DFT results

TiAs (P63/mmc), neutral As vacancy (site 2 of 2), 32-atom cell, As-rich; PBEsol; formation energy 3.64 eV
NbWS4 (No. 187), neutral H in an interstitial position (H_i), pure-element reservoirs, 24-atom supercell; revPBE (remark: doubtful: it includes the strain energy of another functional's geometry); formation energy -0.24 eV
Ge3Si3N8 (No. 174), neutral vacancy on the N sublattice (V_N) (next to 3 Ge), pure-element reservoirs, 28-atom supercell; PBE+D3(BJ) (remark: doubtful: it includes the strain energy of another functional's geometry); formation energy 2.85 eV
Ga3AlP2As2 (No. 160), neutral P interstitial (P_i), pure-element reservoirs, 32-atom supercell; MACE-MPA-0 (machine-learned potential); formation energy 2.72 eV
HfZrTi2O8 (No. 82), neutral Cu in an interstitial position (Cu_i), pure-element reservoirs, 24-atom supercell; SevenNet-l3i5 (machine-learned potential); formation energy 3.79 eV
GeBi2Te4 (No. 160), neutral vacancy on the Te sublattice (V_Te) (next to 3 Bi), pure-element reservoirs, 28-atom supercell; rVV10; formation energy 1.56 eV
InCu7O4 (No. 10), neutral vacancy on the O sublattice (V_O) (3-fold site), pure-element reservoirs, 24-atom supercell; MACE-MPA-0 (machine-learned potential); formation energy 2.18 eV
Sn3SiGe4 (No. 156), neutral Sn interstitial (Sn_i), pure-element reservoirs, 32-atom supercell; PBE; formation energy 0.97 eV
BaIn4Si3 (No. 123), neutral vacancy on the In sublattice (V_In), pure-element reservoirs, 32-atom supercell; PBE; formation energy 0.28 eV
chalcopyrite-type ZnGeP2, neutral Zn-on-P antisite (Zn_P), pure-element reservoirs, 32-atom supercell; PET-MAD-S 1.6 (machine-learned potential); formation energy 2.06 eV
rhombohedral Sb, neutral vacancy (V_Sb), (0001) biaxial strain ε = -2%, 32-atom cell, relative to the pure elements; MACE-MPA-0 (machine-learned potential) (remark: doubtful: it relaxed to a cell whose proportions differ from the given one's by over 8%); formation energy 1.07 eV [measured: Sb (rhombohedral, R-3m): vacancy formation energy 1.4 eV]
SnPt2Se6 (No. 164), neutral O in an interstitial position (O_i), pure-element reservoirs, 36-atom supercell; LDA (remark: doubtful: it includes the strain energy of another functional's geometry); formation energy -0.67 eV
CsAlO2 (No. 227), neutral Al interstitial (Al_i), pure-element reservoirs, 32-atom supercell; PBE; formation energy 5.96 eV
rock salt ZrN, neutral vacancy on the Zr sublattice (V_Zr), supercell size: 54 atoms, chemical potential limit: Zr-rich; PET-OMat-S (machine-learned potential); formation energy 2.69 eV
Ti2SO (Imm2), neutral S vacancy, 32-atom cell, from the pure elements; PBEsol; formation energy 3.88 eV
Ga3Al2InN3P3 (P31m), neutral P vacancy (next to 1 Al and 3 Ga), 36-atom cell, from the pure elements; LDA (remark: doubtful: it includes the strain energy of another functional's geometry); formation energy 1.71 eV